When a Zn atom (neighbours O at 1.88, 1.93 and 1.99 Å; nearest metal Zn at 2.73 Å; 3.28 Å from the defect) at an O vacancy (charge +2; the missing O was bonded to 2 Ga and 1 Zn; nearest metals Ga at 1.8 Å, Zn at 1.9 Å, Ga at 2.7 Å, In at 3.1 Å and Zn at 3.1 Å) in amorphous InGaZnO_x (In/Ga/Zn molar ratio 1/3/6) is calculated with r2SCAN ΔSCF (remark: not checked against measurements; a learned potential made the glass; without the cell's charged background, about 0.2 eV higher per unit of positive charge), the core-level Zn 2p binding-energy shift (relative to its element's mean in the defect-free film) is 0.97 eV. We ran r2SCAN ΔSCF on HSE06 geometries on a Zn atom (bonded to 4 O at 1.95 to 2.19 Å and 1 Cl at 2.38 Å; bonded to the added Cl; 2.2 Å into the amorphous InGaZnO4 from the interface) at an O vacancy with added Cl (charge +1; 3.3 Å into the amorphous InGaZnO4 from the interface) in a stack of amorphous SiO2 on an amorphous InGaZnO4 substrate (remark: atoms' shifts narrowly missed their lab check; one small model of the interface; includes a wider rearrangement of the stack) and found that its core-level Zn 2p binding-energy shift (relative to the same atom without the defect) is 0.76 eV. We ran HSE06 ΔSCF on r2SCAN geometries on the nearest metal to an H on metal at an O vacancy holding one H (charge +1) in amorphous InGaZnO_x (In/Ga/Zn molar ratio 1/2/1) (remark: not checked against measurements; a learned potential made the glass; without the cell's charged background, about 0.2 eV higher per unit of positive charge; some sites include a lasting rearrangement of the glass) and found that its core-level Zn 2p binding-energy shift (relative to its element's mean in the defect-free film, lowest of 4 sites where that is Zn) is -0.28 eV and its core-level Zn 2p binding-energy shift (relative to its element's mean in the defect-free film, highest of 4 sites where that is Zn) is 0.57 eV. When Ti substituting for Zn in zinc blende ZnSe (No. 216) (charge +2, atom: Zn with 4 Se at 2.42 to 2.58 Å, 4.1 Å from the defect) is calculated with r2SCAN ΔSCF (remark: such values missed their lab check, which had only other elements), the core-level Zn 2p binding-energy shift (relative to the perfect crystal) is 0.73 eV, the initial-state part of the Zn 2p shift (relative to the perfect crystal) is 0.76 eV and the final-state (screening) part of the Zn 2p shift (relative to the perfect crystal) is -0.03 eV. We ran HSE06 ΔSCF on r2SCAN geometries on a Zn atom (neighbours O at 1.89, 1.91 and 1.92 Å; nearest metal Zn at 3.05 Å; 2.2 Å from the defect) at an O vacancy (charge +2; the missing O was bonded to 2 Ga and 1 Zn; nearest metals Zn at 2.2 Å, Ga at 2.7 Å, Ga at 3.3 Å, Ga at 3.5 Å and Zn at 3.5 Å) in amorphous Ga-Zn oxide (Ga:Zn = 2:1) (remark: not checked against measurements; a learned potential made the glass; without the cell's charged background, about 0.2 eV higher per unit of positive charge) and found that its core-level Zn 2p binding-energy shift (relative to its element's mean in the defect-free film) is 0.29 eV. When a Zn atom (neighbours O at 1.92, 1.95 and 2.03 Å; H at 1.75 Å; nearest metal Zn at 2.96 Å; 1.75 Å from the defect) at an O vacancy holding one H (charge +1; as H on metal; the missing O was bonded to 4 Zn; nearest metals Zn at 1.9 Å, Zn at 2.0 Å, Zn at 2.1 Å, Zn at 2.7 Å and Zn at 3.4 Å) in a-In-Zn-O (cation ratio In:Zn = 1:3) is calculated with r2SCAN ΔSCF (remark: not checked against measurements; a learned potential made the glass; without the cell's charged background, about 0.2 eV higher per unit of positive charge), the core-level Zn 2p binding-energy shift (relative to its element's mean in the defect-free film) is 0.49 eV. When a metal with a share of the trapped electrons at an O vacancy (charge 0) in a-Ga-Zn-O (cation ratio Ga:Zn = 1:1) is calculated with HSE06 ΔSCF on r2SCAN geometries (remark: not checked against measurements; a learned potential made the glass; some sites include a lasting rearrangement of the glass), the core-level Zn 2p binding-energy shift (relative to its element's mean in the defect-free film, highest of 21 sites where that is Zn) is 0.73 eV, the scatter (1σ) of the core-level Zn 2p binding-energy shift (over 21 sites where that is Zn) is 0.30 eV, the core-level Zn 2p binding-energy shift (relative to its element's mean in the defect-free film, mean over the 5 sites where it's bonded to 2 O) is 0.32 eV and the core-level Zn 2p binding-energy shift (relative to its element's mean in the defect-free film, mean over the 16 sites where it's bonded to 3 O) is 0.04 eV. When a Zn atom (with a share of the trapped electrons; neighbours O at 1.93, 2.03 and 2.07 Å; nearest metal Ga at 2.48 Å; 1.55 Å from the defect) at an O vacancy holding one H (charge -1; as H on metal; the missing O was bonded to 2 Ga and 2 Zn; nearest metals Zn at 1.6 Å, Ga at 1.8 Å, Ga at 2.1 Å, Zn at 2.2 Å and Ga at 3.2 Å) in a-Ga-Zn-O (cation ratio Ga:Zn = 5:1) is calculated with LAK ΔSCF on r2SCAN geometries (remark: not checked against measurements; a learned potential made the glass; metals trap two of the electrons; without the cell's charged background, about 0.2 eV higher per unit of positive charge), the core-level Zn 2p binding-energy shift (relative to its element's mean in the defect-free film) is -0.51 eV. We ran LAK ΔSCF on r2SCAN geometries on a Zn atom (neighbours O at 1.98, 2.02, 2.05 and 2.36 Å; H at 1.72 Å; nearest metal Zn at 2.93 Å; 1.72 Å from the defect) at two interstitial H from a split H2 (charge 0; as one H on metal and a hydroxyl; the metals nearest to either H are Zn at 1.7 Å, Zn at 1.8 Å, Zn at 2.2 Å, In at 2.6 Å and In at 2.8 Å) in amorphous InGaZnO_x (In/Ga/Zn molar ratio 2/1/3) (remark: not checked against measurements; a learned potential made the glass) and found that its core-level Zn 2p binding-energy shift (relative to its element's mean in the defect-free film) is 0.11 eV. We ran HSE06 ΔSCF on a Zn atom (bonded to 3 O at 1.83 to 2.08 Å and 1 N at 2.02 Å; bonded to the added N; 0.2 Å into the amorphous InGaZnO4 from the interface) at N on O's site with added H (charge 0; 0.7 Å into the amorphous InGaZnO4 from the interface) in a stack of amorphous Al2O3 on amorphous InGaZnO4 (remark: atoms' shifts narrowly missed their lab check; one small model of the interface; includes a wider rearrangement of the stack) and found that its core-level Zn 2p binding-energy shift (relative to the mean line inside the amorphous InGaZnO4 without the defect) is 0.07 eV. We ran r2SCAN ΔSCF on a Zn atom (neighbours O at 1.87, 1.91 and 1.93 Å; nearest metal Zn at 2.79 Å; 2.8 Å from the defect) at an O vacancy (charge +2; the missing O was bonded to 4 Zn; nearest metals Zn at 2.0 Å, Zn at 2.4 Å, Zn at 2.8 Å, Zn at 2.8 Å and Zn at 3.1 Å) in a-In-Zn-O (cation ratio In:Zn = 1:2) (remark: not checked against measurements; a learned potential made the glass; includes a lasting rearrangement of the glass; without the cell's charged background, about 0.2 eV higher per unit of positive charge) and found that its core-level Zn 2p binding-energy shift (relative to its element's mean in the defect-free film) is 0.92 eV. When a Zn atom (neighbours O at 1.88, 1.89 and 1.92 Å; nearest metal Ga at 3.04 Å; 2.85 Å from the defect) at an O vacancy (charge +2; the missing O was bonded to 1 In and 3 Zn; nearest metals Zn at 2.0 Å, Zn at 2.5 Å, In at 2.5 Å, Zn at 2.9 Å and Zn at 3.2 Å) in low-density amorphous InGaZnO4 (4.75 g/cm³) is calculated with HSE06 ΔSCF on r2SCAN geometries (remark: not checked against measurements; a learned potential made the glass; without the cell's charged background, about 0.2 eV higher per unit of positive charge), the core-level Zn 2p binding-energy shift (relative to its element's mean in the defect-free film) is 0.78 eV. When a Zn atom (neighbours O at 1.85, 1.88 and 1.92 Å; nearest metal Ga at 3.01 Å) in a-Ga-Zn-O (cation ratio Ga:Zn = 1:2) (pristine structure from quench run 5) is calculated with HSE06 ΔSCF on r2SCAN geometries (remark: not checked against measurements; a learned potential made the glass), the core-level Zn 2p binding-energy shift (relative to its element's mean in the defect-free film) is 0.28 eV. When antisite As on the Ga sublattice neighboring Zn substituting for Ga in zinc blende gallium arsenide (No. 216) (charge +1, atom: Zn with 4 As at 2.42 to 2.48 Å, part of the defect) is calculated with r2SCAN ΔSCF (remark: such values missed their lab check, which had only other elements; one k-point can split like atoms by about 0.3 eV), the core-level Zn 2p binding-energy shift (relative to Zn on Ga's site at charge -1) is 0.55 eV, the initial-state part of the Zn 2p shift (relative to Zn on Ga's site at charge -1) is 0.59 eV and the final-state (screening) part of the Zn 2p shift (relative to Zn on Ga's site at charge -1) is -0.04 eV. We ran HSE06 ΔSCF on r2SCAN geometries on a Zn atom (with a share of the trapped electrons; neighbours O at 1.88, 2.04 and 2.27 Å; nearest metal In at 2.80 Å; 1.6 Å from the defect) at an O vacancy with one H 2.6 Å away (charge -1; as H on metal; the missing O was bonded to 2 In and 2 Zn; the metals nearest to the vacant site are Zn at 1.6 Å, In at 1.9 Å, In at 2.1 Å, Zn at 2.5 Å and Zn at 3.5 Å) in amorphous InGaZnO_x (In/Ga/Zn molar ratio 2/1/1) (remark: not checked against measurements; a learned potential made the glass; metals trap two of the electrons, and in HSE06 such forms are almost never as stable as charge +1; without the cell's charged background, about 0.2 eV higher per unit of positive charge) and found that its core-level Zn 2p binding-energy shift (relative to its element's mean in the defect-free film) is 0.40 eV. When the metal atom (of those within 4 Å) whose 1s level changes most at an O vacancy (charge +2) in amorphous In-Ga-Zn oxide (In:Ga:Zn = 5:1:6) is calculated with r2SCAN ΔSCF (remark: not checked against measurements; a learned potential made the glass; without the cell's charged background, about 0.2 eV higher per unit of positive charge; some sites include a lasting rearrangement of the glass), the core-level Zn 2p binding-energy shift (relative to its element's mean in the defect-free film, mean over 14 sites where that is Zn) is 0.53 eV, the core-level Zn 2p binding-energy shift (relative to its element's mean in the defect-free film, lowest of 14 sites where that is Zn) is -0.32 eV, the core-level Zn 2p binding-energy shift (relative to its element's mean in the defect-free film, highest of 14 sites where that is Zn) is 0.96 eV, the core-level Zn 2p binding-energy shift (relative to its element's mean in the defect-free film, mean over the 5 sites where it's bonded to 3 O) is 0.86 eV and the core-level Zn 2p binding-energy shift (relative to its element's mean in the defect-free film, mean over the 8 sites where it's bonded to 4 O) is 0.33 eV. We ran r2SCAN ΔSCF on a Zn atom (neighbours O at 1.92, 2.00 and 2.09 Å; H at 1.67 Å; nearest metal Zn at 2.87 Å; 1.67 Å from the defect) at an O vacancy holding two H (charge +2; as one H on metal and a hydroxyl; the missing O was bonded to 4 Zn; nearest metals Zn at 1.9 Å, Zn at 1.9 Å, Zn at 2.3 Å, Zn at 2.9 Å and Zn at 3.1 Å) in amorphous Ga-Zn oxide (Ga:Zn = 1:5) (remark: not checked against measurements; a learned potential made the glass; without the cell's charged background, about 0.2 eV higher per unit of positive charge) and found that its core-level Zn 2p binding-energy shift (relative to its element's mean in the defect-free film) is 0.97 eV. When Cl substituting for S neighboring a S monovacancy in zinc blende ZnS (charge +1, atom: Zn with 2 S at 2.47 Å, 1 Cl at 2.85 Å and 2 Zn at 2.85 Å, 1.5 Å from the defect) is calculated with HSE06 ΔSCF on r2SCAN geometries (remark: such values missed their lab check, which had only other elements), the core-level Zn 2p binding-energy shift (relative to the perfect crystal) is 0.73 eV. When a random atom in amorphous InGaZnO_x (In/Ga/Zn molar ratio 2/3/1) (non-defective) is calculated with r2SCAN ΔSCF (remark: not checked against measurements; a learned potential made the glass), the core-level Zn 2p binding-energy shift (relative to its element's mean in the defect-free film, mean over the 4 sites where it's bonded to 5 O) is 0.09 eV. When the metal atom (of those within 4 Å) whose 1s level changes most at interstitial H (charge +1) in amorphous InGaZnO_x (In/Ga/Zn molar ratio 1/1/2) is calculated with HSE06 ΔSCF on r2SCAN geometries (remark: not checked against measurements; a learned potential made the glass; without the cell's charged background, about 0.2 eV higher per unit of positive charge; some sites include a lasting rearrangement of the glass), the core-level Zn 2p binding-energy shift (relative to its element's mean in the defect-free film, mean over 17 sites where that is Zn) is 0.23 eV, the core-level Zn 2p binding-energy shift (relative to its element's mean in the defect-free film, lowest of 17 sites where that is Zn) is -0.28 eV and the core-level Zn 2p binding-energy shift (relative to its element's mean in the defect-free film, highest of 17 sites where that is Zn) is 0.63 eV. When a Zn atom (with a share of the trapped electrons; neighbours O at 2.00, 2.07, 2.14 and 2.25 Å; nearest metal In at 2.65 Å; 2.74 Å from the defect) at interstitial H (charge -1; as a hydroxyl; nearest metals Ga at 2.4 Å, Ga at 2.6 Å, Ga at 2.6 Å, Zn at 2.7 Å and Zn at 2.8 Å) in amorphous InGaZnO_x (In/Ga/Zn molar ratio 1/1/4) is calculated with r2SCAN ΔSCF (remark: not checked against measurements; a learned potential made the glass; it may ionize in a larger cell; metals trap two of the electrons, and in HSE06 such forms are almost never as stable as charge +1; includes a lasting rearrangement of the glass; without the cell's charged background, about 0.2 eV higher per unit of positive charge), the core-level Zn 2p binding-energy shift (relative to its element's mean in the defect-free film) is 0.14 eV. We ran r2SCAN ΔSCF on a Zn atom (neighbours O at 1.96, 2.00, 2.02 and 2.02 Å; nearest metal Zn at 3.07 Å) in amorphous In-Zn oxide (In:Zn = 1:5) (defect-free, quenched sample 6) (remark: not checked against measurements; a learned potential made the glass) and found that its core-level Zn 2p binding-energy shift (relative to its element's mean in the defect-free film) is -0.08 eV. When a Zn atom (neighbours O at 1.83, 1.85 and 2.01 Å; nearest metal In at 2.82 Å; 3.11 Å from the defect) at interstitial H (charge +1; as a hydroxyl; nearest metals Zn at 2.5 Å, In at 2.6 Å, In at 2.7 Å, In at 3.1 Å and Zn at 3.1 Å) in a-In-Zn-O (cation ratio In:Zn = 2:1) is calculated with HSE06 ΔSCF on r2SCAN geometries (remark: not checked against measurements; a learned potential made the glass; includes a lasting rearrangement of the glass; without the cell's charged background, about 0.2 eV higher per unit of positive charge), the core-level Zn 2p binding-energy shift (relative to its element's mean in the defect-free film) is 0.77 eV. We ran r2SCAN ΔSCF on HSE06 geometries on a Zn atom (bonded to 4 O at 1.86 to 2.02 Å; 2.0 Å from the defect's centre; 1.9 Å into the amorphous In3GaZn2O8 from the interface) at N on O's site with added H (charge +5; spin moment 1 μB; 1.8 Å into the amorphous In3GaZn2O8 from the interface) in a stack of amorphous HfO2 on an amorphous In3GaZn2O8 substrate (remark: atoms' shifts narrowly missed their lab check; one small model of the interface; the mean of any spin-split line; includes a wider rearrangement of the stack; atoms move off their sites) and found that its core-level Zn 2p binding-energy shift (relative to the same atom without the defect) is 1.18 eV.